Calculated properties

crystal; case; functional; remark; co-adsorption energy of both molecules before reaction (negative if bound) [eV]; reaction energy (from the separated reactants to the separated products) [eV]
α-cristobalite SiO2(101) with 4.9 single silanols per nm²; "reaction O-HfBr3* + H2O + H2O → O-HfBr2(OH)* + HBr + H2O (co-reactant's ligand exchange; following O-H* + HfBr4 → O-HfBr3* + HBr; the grafted Hf is bonded to one O and one OH of the surface), 1.63 nm² cell"; rev-vdW-DF2//r²SCAN+rVV10; not checked against measurements; -1.68; 0.18